formula  symmetry  system  method  result  observed
Ag2ZnSiO4  Pc  +3% biaxial strain in the (001) plane, other dimensions held  hybrid DFT (HSE06)  computed lowest direct bandgap 2.215 eV; strain energy E_s 15.41 meV per atom; direction-averaged in-plane stress σ_ip (positive for tension) 5.868 GPa  -
GaAlN2  R3m  (0001)-plane biaxial strain: +2%, cell clamped out of plane  DFT (PBEsol)  computed lowest direct bandgap 2.419 eV  -
Sr4P2BrI  R-3m  -  hybrid DFT (HSE06)  computed lowest direct bandgap 2.482 eV  -
2H-SiC  -  -4.5% uniaxial deformation along [0001]  AM05  computed lowest direct bandgap 3.536 eV  unstrained SiC (cubic, F-43m): smallest direct gap = 6.0 eV (300 K)
SrMg2F6  P-31m  -  GW (G0W0@HSE06)  computed lowest direct bandgap 12.03 eV  -
TiTeSe2S2  P-1  +3.6% biaxial strain in the (100) plane  DFT (LDA)  computed lowest direct bandgap 0.230 eV  -
SrZrN2  R-3m  -  GLLB-SC  computed lowest direct bandgap 2.164 eV  -
InAl2N3  P-3m1  12 GPa  hybrid DFT (HSE06)  computed lowest direct bandgap 4.694 eV  -